## the reaction MoO(OH)I2* → MoO2I2* + H* on Mo(110)
RPBE//rev-vdW-DF2 results
transition-state energy relative to the adsorbed reactant: 0.55 eV

## dissociation of adsorbed RhCl₃ into adsorbed RhCl₂ and Cl on Rh(211)
optB88-vdW//rev-vdW-DF2 results
remark: the same calculation in rev-vdW-DF2 missed its lab check; it probably has a faster way to split
transition-state energy relative to the adsorbed reactant: 0.06 eV
saddle-point energy with respect to the gaseous reactant: -6.06 eV

## the reaction MoO(OH)Cl2* → MoO(OH)Cl* + Cl* on Mo/N-terminated β-Mo2N(001)
optB88-vdW//rev-vdW-DF2 results
remark: the same calculation in rev-vdW-DF2 missed its lab check
transition-state energy relative to the adsorbed reactant: 0.54 eV

## loss of one H atom from adsorbed 2,4-pentanedionate to give CH<sub>3</sub>C(O)CHC(CH<sub>2</sub>)O(a) and H(a) on Ru(10-15), acac: acetylacetonate
rev-vdW-DF2 results
remark: this method missed its lab check
transition-state energy relative to the adsorbed reactant: 0.48 eV

## bromine transfer from adsorbed SiH<sub>2</sub>Br to the Si-terminated (10-11) surface of hexagonal MoSi<sub>2</sub> to form adsorbed SiH<sub>2</sub>
r2SCAN+rVV10//rev-vdW-DF2 results
remark: the same calculation in rev-vdW-DF2 missed its lab check
transition-state energy relative to the adsorbed reactant: 0.04 eV

## Cl loss from SiBr<sub>3</sub>Cl* to give SiBr<sub>3</sub>* and Cl* on Si-terminated C49-TiSi<sub>2</sub>(021) (a axis shortest, b axis longest)
r2SCAN+rVV10//rev-vdW-DF2 results
remark: the same calculation in rev-vdW-DF2 missed its lab check
transition-state energy relative to the adsorbed reactant: 0.70 eV
saddle-point energy with respect to the gaseous reactant: 0.26 eV

## reaction Al(N(CH<sub>3</sub>)<sub>2</sub>)* → Al* + N(CH<sub>3</sub>)<sub>2</sub>* on Al/Sc-terminated Al<sub>3</sub>Sc(111)
rev-vdW-DF2 results
remark: this method missed its lab check
transition-state energy relative to the adsorbed reactant: 0.49 eV

## the reaction Ni(Me-amd)2* → Ni(CH3NC(CH3)NCH2)(Me-amd)* + H* on Ni/Si-terminated NiSi(111), Me-amd: N,N'-dimethylacetamidinate
r2SCAN+rVV10//rev-vdW-DF2 results
remark: the same calculation in rev-vdW-DF2 missed its lab check
transition-state energy relative to the adsorbed reactant: 1.48 eV
saddle-point energy with respect to the gaseous reactant: -3.86 eV

## the reaction cyclo[C(CH2)CCHCHCH]* → cyclo[C(CH)CCHCHCH]* + H* on Pt(111)
r2SCAN+rVV10//rev-vdW-DF2 results
remark: the same calculation in rev-vdW-DF2 missed its lab check
transition-state energy relative to the adsorbed reactant: 1.00 eV

## H-transfer step from adsorbed W(CH<sub>3</sub>)<sub>2</sub> to the W(110) surface, W(CH<sub>3</sub>)<sub>2</sub>* → W(CH<sub>2</sub>)(CH<sub>3</sub>)* + H*
optB88-vdW//rev-vdW-DF2 results
remark: the same calculation in rev-vdW-DF2 missed its lab check
transition-state energy relative to the adsorbed reactant: 0.43 eV

## O-transfer step from adsorbed CHCHO to the Co(0001) surface, CHCHO* → C<sub>2</sub>H<sub>2</sub>* + O*
optB88-vdW//rev-vdW-DF2 results
remark: the same calculation in rev-vdW-DF2 missed its lab check
transition-state energy relative to the adsorbed reactant: 0.73 eV

## CH<sub>3</sub>C(ads) → CH<sub>2</sub>C(ads) + H(ads) on Si-terminated PtSi(011) (axes b < a < c)
r2SCAN+rVV10//rev-vdW-DF2 results
remark: the same calculation in rev-vdW-DF2 missed its lab check; the surface itself rearranges
transition-state energy relative to the adsorbed reactant: 0.95 eV

## N(CH<sub>3</sub>)<sub>3</sub> transfer from adsorbed AlH<sub>2</sub>(N(CH<sub>3</sub>)<sub>3</sub>) to the Al-terminated RuAl(100) surface (leaving adsorbed AlH<sub>2</sub>)
r2SCAN+rVV10//rev-vdW-DF2 results
remark: the same calculation in rev-vdW-DF2 missed its lab check; the barrier may be too low, as DFT didn't follow the whole path
transition-state energy relative to the adsorbed reactant: 0.88 eV

## transfer of hfac from adsorbed Ir(hfac)(CO)<sub>2</sub> to the Ir(111) surface to leave adsorbed Ir(CO)<sub>2</sub>, hfac: hexafluoroacetylacetonate
RPBE//rev-vdW-DF2 results
remark: DFT didn't follow the whole path
transition-state energy relative to the adsorbed reactant: 0.88 eV
saddle-point energy with respect to the gaseous reactant: 0.81 eV

## CH<sub>2</sub>NC* ⟶ CH<sub>2</sub>* + CN* dissociation on the mixed Ru/Si-terminated (110) facet of RuSi (CsCl type)
r2SCAN+rVV10//rev-vdW-DF2 results
remark: the same calculation in rev-vdW-DF2 missed its lab check
transition-state energy relative to the adsorbed reactant: 1.00 eV

## CH<sub>3</sub>NCH<sub>2</sub>* dissociation to CH<sub>3</sub>NCH* + H* on Ni-terminated δ-Ni<sub>2</sub>Si(100) (cell axes ordered b < a < c)
optB88-vdW//rev-vdW-DF2 results
remark: the same calculation in rev-vdW-DF2 missed its lab check
transition-state energy relative to the adsorbed reactant: 0.52 eV
saddle-point energy with respect to the gaseous reactant: -1.00 eV

## Al(iPr-amd)(C<sub>2</sub>H<sub>5</sub>)* → Al(C<sub>2</sub>H<sub>5</sub>)* + iPr-amd* on Al/Ni-terminated NiAl(110), iPr-amd: N,N'-diisopropylacetamidinate
RPBE//rev-vdW-DF2 results
transition-state energy relative to the adsorbed reactant: 1.28 eV

## reaction cyclo[C(CH2CH3)CH2CH2CHCH]* → EtCpH* + H* on Al/Ir-terminated IrAl(110), EtCpH: 1-ethylcyclopentadiene
RPBE//rev-vdW-DF2 results
remark: the barrier may be too low, as DFT didn't follow the whole path
transition-state energy relative to the adsorbed reactant: 0.65 eV

## the reaction SiH2I* → SiH2* + I* on Si-terminated CoSi2(111)
RPBE//rev-vdW-DF2 results
transition-state energy relative to the adsorbed reactant: 0.11 eV

## CoH(PF<sub>3</sub>)<sub>2</sub>* fragmentation step giving CoH(PF<sub>3</sub>)* + PF<sub>3</sub>* on a CoSi(100) slab with an Co/Si mixed termination
optB88-vdW//rev-vdW-DF2 results
remark: the same calculation in rev-vdW-DF2 missed its lab check
transition-state energy relative to the adsorbed reactant: 0.79 eV

## reaction Ni(acac)* → Ni* + acac* on Ni(111), acac: acetylacetonate
r2SCAN+rVV10//rev-vdW-DF2 results
remark: the same calculation in rev-vdW-DF2 missed its lab check
transition-state energy relative to the adsorbed reactant: 0.67 eV

## dissociation of Rh(CH₃CH(CH₂)CH₃)Cl₂* into RhCl₂* and CH₃CH(CH₂)CH₃* on Al/Rh-terminated RhAl(110)
optB88-vdW//rev-vdW-DF2 results
remark: the same calculation in rev-vdW-DF2 missed its lab check
transition-state energy relative to the adsorbed reactant: 0.81 eV

## reaction Zr(cyclo[CCHCHCHCH])(N(CH3)2)3* → Zr(N(CH3)2)3* + cyclo[CCHCHCHCH]* on Si-terminated ZrSi2(021) (axes c < a < b)
RPBE//rev-vdW-DF2 results
transition-state energy relative to the adsorbed reactant: 1.32 eV

## the reaction CH2CH* → CH2* + CH* on N/Ti-terminated TiN(100)
optB88-vdW//rev-vdW-DF2 results
remark: the same calculation in rev-vdW-DF2 missed its lab check
transition-state energy relative to the adsorbed reactant: 2.26 eV

## Cl-transfer step from adsorbed SiCl<sub>2</sub>(CH<sub>3</sub>)<sub>2</sub> to the Cu(111) surface, SiCl<sub>2</sub>(CH<sub>3</sub>)<sub>2</sub>* → SiCl(CH<sub>3</sub>)<sub>2</sub>* + Cl*
RPBE//rev-vdW-DF2 results
remark: the reactant is unbound in this method, so this means little
transition-state energy relative to the adsorbed reactant: 1.35 eV